Calculations on an In atom (neighbours O at 2.04, 2.07, 2.12, 2.15 and 2.18 Å; nearest metal In at 3.14 Å; 2.37 Å from the defect) at an O vacancy (charge +2; the missing O was bonded to 2 In and 1 Ga; nearest metals In at 2.4 Å, Ga at 2.6 Å, Ga at 2.8 Å, In at 3.0 Å and Ga at 3.2 Å) in amorphous In-Ga-Zn oxide (In:Ga:Zn = 1:2:1) with r²SCAN ΔSCF (remark: not checked against measurements; a learned potential made the glass; without the cell's charged background, about 0.2 eV higher per unit of positive charge) yield a XPS chemical shift ΔE_b of the In 3d level relative to its mean in the defect-free film of 0.00 eV.
Calculations on an In atom (neighbours O at 2.10, 2.14, 2.17, 2.19, 2.25 and 2.33 Å; nearest metal Zn at 3.00 Å) in low-density non-crystalline InGaZnO4 (mass density 5.24 g/cm³) (sample 2, generated by quenching, no defect introduced) with LAK ΔSCF on r²SCAN geometries (remark: not checked against measurements; a learned potential made the glass) yield a XPS chemical shift ΔE_b of the In 3d level relative to its mean in the defect-free film of -0.01 eV.
With PBEsol ΔSCF on HSE06 geometries, we obtain for an In atom (bonded to 4 O at 2.09 to 2.36 Å and 1 In at 2.99 Å; 1.9 Å from the defect's centre; 3.5 Å into the amorphous InGa3Zn2O8 from the interface) at an O vacancy (charge 0; 4.1 Å into the amorphous InGa3Zn2O8 from the interface) in a stack of amorphous HfO2 on an amorphous InGa3Zn2O8 substrate (remark: atoms' shifts narrowly missed their lab check; one small model of the interface; includes a wider rearrangement of the stack) an In 3d XPS peak shift toward higher binding energy from the average position inside the amorphous InGa3Zn2O8 before the defect is introduced of -0.41 eV, an initial-state component of the In 3d binding-energy shift, referenced to the average peak position inside the pristine a-InGa3Zn2O8 of 0.11 eV and a final-state contribution to the In 3d core-level shift relative to the mean line inside defect-free amorphous InGa3Zn2O8 of -0.52 eV.
Calculations on an In atom (neighbours O at 2.12, 2.14, 2.16, 2.18 and 2.63 Å; H at 1.92 Å; nearest metal Ga at 3.11 Å; 1.92 Å from the defect) at interstitial H (charge -1; as H on metal; nearest metals In at 1.9 Å, In at 2.0 Å, Ga at 2.8 Å, Ga at 3.0 Å and In at 3.1 Å) in amorphous In-Ga-Zn-O (In:Ga:Zn = 10:1:1) with LAK ΔSCF on r²SCAN geometries (remark: not checked against measurements; a learned potential made the glass; usually not the lowest form at this charge; without the cell's charged background, about 0.2 eV higher per unit of positive charge) yield a XPS chemical shift ΔE_b of the In 3d level relative to its mean in the defect-free film of 0.08 eV.